Within EAM (force field), Ta2PdAuAl2 [C2/m] (remark: doubtful: it relaxed to a cell whose proportions differ from the given one's by over 8%; without LO-TO splitting) is found to have a top optical phonon of 413 cm⁻¹. BaAu2Ga2 [I4/mmm] was studied in SevenNet-0 (machine-learned potential) (remark: without LO-TO splitting), where its top optical phonon equals 125 cm⁻¹. cubic Laves phase LaPt2 was studied in MACE-MPA-0 (machine-learned potential) (remark: without LO-TO splitting), where its top optical phonon equals 193 cm⁻¹. Cs3TaO2S2 [Imm2] was studied in PBEsol (remark: without LO-TO splitting), where its top optical phonon equals 823 cm⁻¹. OsAsSe [P21/c] was studied in PET-MAD-S 1.6 (machine-learned potential) (remark: without LO-TO splitting), where its top optical phonon equals 298 cm⁻¹. Within PBEsol, Sc2NiAs [Amm2] (-1% (001) biaxial strain) (remark: without LO-TO splitting) is found to have a top optical phonon of 275 cm⁻¹. Within r2SCAN, Cs2PbCl4Br2 [I4/mmm] (remark: without LO-TO splitting) is found to have a top optical phonon of 246 cm⁻¹. Within PBEsol, Y6WO12 [R-3] (+2.4% uniaxial deformation along [0001]) (remark: without LO-TO splitting) is found to have a top optical phonon of 767 cm⁻¹.